First-principles data

Task: estimate the GGA-PBEsol result for Sn4S3Te (R-3m) (remark: without LO-TO splitting).
Answer: highest optical phonon frequency at Γ 219 cm^-1

When NaTaO3 (perovskite, Pnma) is measured, the band gap is 4.0 eV (approximate).
Task: estimate the DFT-LDA result for rhombohedral sodium tantalate (NaTaO3) (R-3, rhombohedral).
Answer: calculated direct gap E_g,dir 4.659 eV

Q: What does TPSS give for monoclinic scandium tantalate (ScTaO4) (Pc, monoclinic) (under an applied pressure of 3 GPa) (remark: doubtful)?
A: The hole eff. mass (directional harmonic avg.) is 4.456 m_0.

Task: estimate the WC result for rutile NbO2 (P42/mnm) (at 6 GPa).
Answer: DOS near E_F (about ±0.2 eV) 0.476 states/eV per atom